First-principles data

cubic InGa3P4 in Pm-3m / TPSS (remark: doubtful: it includes the strain energy of another functional's geometry) / mixing energy relative to InP and GaP in the Fm-3m structure 42.67 meV/atom